First-principles data

At the DFT-r2SCAN level, CaRh2GaP (space group I4mm) shows a reflectance dip wavelength of 430 nm and a dip reflectance of 40 %.
At the DFT-r2SCAN level, tetragonal LaRhIrGa2 (space group P4/nmm) shows a reflectance dip wavelength of 650 nm and a dip reflectance of 51 %.